Calculations on Cd1 Pb1 S1 Se1 in R3m, rhombohedral with PET-OMat-S (machine-learned potential) yield an E_form of -0.49 eV per atom.
Calculations on Ga1 Mn2 Ni4 Tl1 in R-3m, rhombohedral with vdW-DF-cx yield a net spin moment of 1.00 Bohr magnetons per atom.
Calculations on Al1 Ga1 Hf1 Mo1 O8 in Cm, monoclinic (-2.4% biaxial strain in the (010) plane) with DFT (PBEsol) yield a mean atomic volume of 11.8 Å³/atom.
Calculations on Fe2CoNi2 in R-3m with DFT (PBE) yield a density of states within about 0.2 eV of the Fermi energy of 1.143 states/eV per atom, a spin polarization P close to the Fermi level of -57.51 % and a maximum spin magnetic moment on a single atom of 2.440 Bohr magnetons.
With PET-OMAD-S (machine-learned potential), we obtain for Bi2 Hf1 Mg1 in R-3m, rhombohedral a bulk modulus K of 57 GPa.
Calculations on ordered Sc0.5Al0.5N in P3m1, trigonal with DFT (r2SCAN) yield a mean atomic volume of 12.4 Å³/atom.
Calculations on Al1 Co3 in P-3m1, trigonal (-1% uniaxial strain along [11-20]) with DFT (PBE) yield a density of states within about 0.4 eV of the Fermi energy of 0.992 states/eV per atom, a maximum spin magnetic moment on a single atom of 1.737 Bohr magnetons, an energy relative to the unstrained structure of 0.847 meV atom⁻¹ and a uniaxial normal stress (compression negative) of -2.376 GPa.
With GFN1-xTB (tight binding), we obtain for CuAu-ordered In0.5Ga0.5P in P-4m2, tetragonal (-0.75% uniaxial strain along [110]) a mean atomic volume of 24.0 Å³/atom.
Calculations on Cr1 I2 in P2_1, monoclinic (+4.5% biaxial strain in the (010) plane, other dimensions held) with r2SCAN+D3(BJ) (remark: doubtful) yield an electron effective mass m* of 1.35 m0.
With DFT (PBEsol), we obtain for fluorite-type Al2Pt an elastic constant C44 of 46.12 GPa, a νH of 0.365, a longitudinal wave speed cL in a polycrystal of 4.905 km/s, a polycrystalline shear wave velocity of 2.263 km/s and a Debye temperature from elastic constants of 294.4 K.
With revPBE, we obtain for Ge1 Pd3 Pt3 Si2 in Amm2, orthorhombic (+2.4% biaxial strain in the (001) plane, other dimensions held) a density of states within about 0.2 eV of the Fermi energy of 0.208 states/eV per atom.
With DFT (PBEsol), we obtain for Bi1 La1 O6 Sc1 Y1 in Pm, monoclinic a calculated E_gap of 1.99 eV.